F-terminated m-HfO<sub>2</sub>(-111) (18.3 F nm⁻²), C atom (bonded to O and Co; C-O 1.17 Å, C-Co 1.72 Å) of intact adsorbed dicobalt hexacarbonyl tert-butylacetylene, adsorbed at a surface density of 0.76 × 10¹⁴ per cm² | HSE06 ΔSCF on r2SCAN+rVV10 geometries (remark: its lab check passed, but had no case like this; the surface is metastable, as it has a lower form; a bond of the surface opens; less sure, as electrons probably drifted into a level that the hole pulls down) | C 1s BE (vs. E<sub>vac</sub> of the adsorbate-free surface, one-point calibration to experiment): 293.56 eV
bare β-Si<sub>3</sub>N<sub>4</sub> (0001) surface, C atom (bonded to 4 F) of intact adsorbed CF4, adsorbed at a surface density of 0.67 × 10¹⁴ per cm² | r2SCAN ΔSCF on r2SCAN+rVV10 geometries (remark: its lab check passed, but had no case like this; the surface is metastable, as it has a lower form; at best metastable, as a reacted form is lower; less sure, as electrons probably drifted into a level that the hole pulls down; functionals disagree widely) | C 1s BE (vs. E<sub>vac</sub> of the adsorbate-free surface, one-point calibration to experiment): 301.20 eV
(101) face of alpha-cristobalite SiO<sub>2</sub> carrying 4.9 hydroxyls per square nanometre as single silanols, C atom (in C6H18BiClSbSi2; bonded to 3 H and Si; one of 6 alike) of the adsorbed product of the step O-BiCl2* + Sb(SiMe3)3 → O-BiCl(Sb(SiMe3)2)* + SiMe3Cl (earlier: BiCl3 binds at O-H and loses Cl as HCl), adsorbed at a surface density of 0.61 × 10¹⁴ per cm² | r2SCAN ΔSCF on r2SCAN+rVV10 geometries (remark: its lab check passed, but had no case like this; the product may have lower forms; less sure, as electrons probably drifted into a level that the hole pulls down) | C 1s BE (vs. E<sub>vac</sub> of the adsorbate-free surface, one-point calibration to experiment): 289.42 eV